Calculated properties

We ran r2SCAN on substitutional Sn (Ni site) at the (011) twin boundary of NiSi in the MnP structure (segregant areal density 1.51 nm^-2) (remark: not checked against measurements) and found that its segregation energy from the same sort of site in bulk NiSi (negative if bound) at the most stable site is -0.93 eV.
When Rh on In's site in bixbyite In2O3 (Ia-3) (charge +2, spin 1, on the In site with 6 O at a mean 2.18 Å, about Ci symmetry, nucleus: O with 1 Rh at 1.87 Å and 3 In at 2.28 to 2.45 Å, 1.87 Å from the atom with the most spin, mean of 2 alike) is calculated with HSE06, the oxygen-17 hyperfine interaction tensor eigenvalue closest to zero is 14.1 MHz, the ¹⁷O principal hyperfine coupling constant (middle by magnitude) is -20.8 MHz, the ¹⁷O A-tensor eigenvalue of largest magnitude is -30.5 MHz and the core contribution to the ¹⁷O Fermi contact term is 21.7 MHz.
We ran ωB97X-D3(BJ) on the transition state of the gas-phase protolysis Ru(Me-amd)2(CO)2 + HCl → Ru(Me-amd)Cl(CO)2 + HMe-amd (singlet path, step 2 of 2; HMe-amd: N,N'-dimethylacetamidine, Me-amd: N,N'-dimethylacetamidinate) and found that its r(Ru–N) of the scissile bond is 2.09 angstrom, its Mayer bond order for the ruthenium–nitrogen bond that undergoes cleavage in the reaction is 0.65, its r(H–Cl) of the scissile bond is 1.89 angstrom, its Mayer bond order for the hydrogen–chlorine bond that undergoes cleavage in the reaction is 0.36, its Ru-Cl bond distance (bond that forms during the reaction) is 3.37 angstrom and its Mayer bond index of the Ru-Cl bond that the reaction creates is 0.16.
When interstitial H next to interstitial H in alpha-quartz GeO2 (P3121) (charge +1, spin 1/2, about C1 symmetry, nucleus: Ge with 4 O at 1.74 to 2.19 Å, with the most spin) is calculated with r2SCAN on HSE06 geometries (remark: this charge is never the stable one), the ⁷³Ge quadrupolar coupling constant is -60.1 MHz and the local spin population from Voronoi analysis is 0.455 electrons.
We ran HSE06 on r2SCAN geometries on an O atom (bonded to 2 Ga and 2 Zn; 2.85 Å from the defect) at interstitial H (charge -1; as a hydroxyl; nearest metals Zn at 2.3 Å, Zn at 2.5 Å, Zn at 2.6 Å, Zn at 2.6 Å and Ga at 2.8 Å) in a-GaZnO (Ga:Zn = 1:1) (remark: such values missed their lab check; a learned potential made the glass; metals trap two of the electrons) and found that its ¹⁷O QCC (C_Q) is 3.35 MHz.
When the As_Zn defect in zinc(II) oxide (ZnO) (total magnetic moment 0 μB for q = +3 and 1 μB for q = +2) is calculated with HSE06 + one-dimensional multiphonon theory (remark: one charge is never the lowest (negative U); from an extrapolated curve; near or past the s-wave limit, so it only shows fast capture; such values missed their lab check badly, and real capture can be far faster), the electron trapping cross-section at 300 K, direct multiphonon mechanism, trap charge +3 before capture is 5.8e-13 cm², the electron trapping cross-section at 150 K, direct multiphonon mechanism, trap charge +3 before capture is 2.9e-13 cm², the electron trapping cross-section at 450 K, direct multiphonon mechanism, trap charge +3 before capture is 9.3e-13 cm², the nonradiative electron capture coefficient at 300 K, direct multiphonon emission, for a center initially in charge state +3 is 1.4e-05 cm³/s and the apparent activation energy for thermally activated electron capture, from σ_n(T) near 300 K, capture at charge +3 is 0.03 eV.
When the etch step (*O)3SiF + Cl2(g) → (*O)2SiClF + *OCl (Cl2 breaking the Si-O back bond) on a-SiO2 with 4.1 surface OH sites per nm² (cleavage of the 1.63 Å bond of the Si initially coordinated by F at 1.59 Å and O at 1.60, 1.63 and 1.63 Å, cell area 1.45 nm²) is calculated with r2SCAN+rVV10 (remark: this method missed its lab check on barriers; a lower path may exist; a spin crossing wasn't calculated; its electronic state is in doubt; one patch of a glass that a learned potential made; one site of one small amorphous model; the reference surface relaxed to a lower form; the surface is metastable, as it has a lower form), the E(TS) − E(adsorbed reactants) is 3.05 eV, the transition-state energy relative to the separated reactants is 2.60 eV, the ΔE‡_rev is 2.23 eV and the overall activation energy (maximum energy increase from any state to any subsequent state) is 3.05 eV.
We ran PBE0-D3(BJ)/SMD//B3LYP-D4 on the Si-H cleavage step SiF3-H + HF + H3O⁺ in water (microsolvated by 3 additional H2O, c(preassociated etchant) = 1 mol/L, associative path) (remark: this method missed its lab check) and found that its Gibbs free energy of activation ΔG‡ at 25 °C for the greatest climb from the reactants or any previously reached minimum is 79.5 kJ/mol and its log10(k_Eyring/s⁻¹) per bond at 25 °C with 1 mol/L pre-associated etchant is -1.1.
When interstitial S in wurtzite BeO (P63mc) (in the lowest form on its migration path) is calculated with HSE06 (remark: a rival form or path lies close; not checked against measurements), the trace of the relaxation volume tensor for q = +2, E_F at the VBM is 20.4 Å3 and the relaxation volume in charge state +2 with the Fermi level at the conduction band minimum is 36.4 Å3.
When the band of the bend of NH bonded to three Al (the 2nd highest in wavenumber of 4 such; one mode per cell) at the reacting site before the step N-H* + N-Hf(NH2)3* → (N)2Hf(NH2)2* + NH3 (earlier: HfCl4 binds at N-H and loses Cl as HCl, then NH3 replaces the grafted group's Cl with NH2, releasing HCl (three times)) on saturated AlN(10-10) with one Al–NH2 bond per topmost Al and one N–H bond per topmost N (cell area 0.9 nm²) is calculated with PBEsol (remark: not checked against measurements; another conformer than in r2SCAN+rVV10; rough, from few k-points), the in-plane IR intensity per cell (x + y) is 520 km/mol.
When an O atom (bonded to 1 Ga and 2 Zn; 2.73 Å from the defect) at an O vacancy holding one H (charge -1; as H on metal; the missing O was bonded to 2 Ga and 1 Zn; nearest metals Ga at 1.8 Å, Ga at 1.9 Å, Ga at 3.1 Å, Ga at 3.1 Å and Zn at 3.3 Å) in amorphous Ga-Zn oxide (Ga:Zn = 2:1) is calculated with HSE06 on r2SCAN geometries (remark: such values missed their lab check; a learned potential made the glass; metals trap two of the electrons; the sign means little, as η is near 1), the ¹⁷O QCC (C_Q) is -4.79 MHz.
We ran r2SCAN+rVV10 on rev-vdW-DF2 geometries on an ordered monolayer of the amine C8H19N (R-NH2 → RNH2*, R = octyl) on clean (110) facet of NiAl (grafting density 3.46 molecules/nm², 2 per simulation cell) (remark: not checked against measurements) and found that its reaction energy per molecule relative to the uncoated surface and gas-phase molecules (negative = favorable) is -1.46 eV and its work function Φ of the uncoated substrate is 4.88 eV.
We ran r2SCAN on Si on P's site at the P core of the Lomer edge dislocation in InP (F-43m) (Burgers vector 1/2⟨110⟩, line along ⟨110⟩, glide plane (001), core structure: 5/7 ring, one defect per 16.7 Å of line) (remark: the crystal between the cell's cores is strongly sheared) and found that its distance between Si and its closest neighboring atom at the core, charge -1 is 2.29 angstrom, its q_Löwdin(Si) at the dislocation core, defect charge q = -1 is -0.11 e, its distance from the dislocation core center to the most stable site, q = -1 is 1.1 angstrom and its excess Voronoi volume of its most stable site in the clean dislocation core, for charge state -1 is -3.0 %.
When SiHCl3* → SiCl3* + H* over Si-terminated NiSi2(111) in the presence of 1.7 PF3 per nm² (surface cell area 1.15 nm²) is calculated with optB88-vdW//rev-vdW-DF2 (remark: the same calculation in rev-vdW-DF2 missed its lab check on clean surfaces' barriers), the energy barrier for the surface reaction from the adsorbed initial state is 0.44 eV, the E_TS relative to the gas-phase reactant is -0.15 eV and the TS energy shift, covered minus clean surface, gas-referenced is -0.20 eV.
We ran transition-state theory on r2SCAN+rVV10 on one Cl2 molecule in TiSi2O6 (amorphous) (at one cell's bottleneck, in a ring of 4 Ti, 5 Si and 9 O atoms, centred 1.96 Å from the nearest atom of the undisturbed glass, closest contact Cl to O 2.65 Å) (remark: not checked against measurements; a learned potential made the glass; for the intact gas, which may also react with the glass; uncertain by an order of magnitude or more; a real film may be far more permeable) and found that its log₁₀[P/(mol m⁻¹ s⁻¹ Pa⁻¹)] (that cell, dilute gas, 200 °C) is -35.8, its log₁₀[P/(mol m⁻¹ s⁻¹ Pa⁻¹)] (that cell, dilute gas, 400 °C) is -30.0 and its log₁₀[P/(mol m⁻¹ s⁻¹ Pa⁻¹)] (that cell, dilute gas, 900 °C) is -24.0.
When the reaction O-H* + Si(OMe)4 → O-Si(OMe)3* + MeOH (first ligand exchange) on hydroxylated α-Al2O3(0001), with 15.3 bridging OH per nm² (1.37 nm² supercell) is calculated with RPBE//r2SCAN+rVV10 (remark: not checked against measurements), the initial-state adsorption energy ΔE_ads (negative if energetically favourable) is 0.43 eV, the final-state energy with the by-product desorbed, referenced to the isolated reactants is 0.56 eV, the E(separated products) − E(separated reactants) at the best site found is 0.42 eV, the ΔE (separated reactants → adsorbed products, before desorption) is 0.38 eV and the E_des of the gas-phase product is 0.18 eV.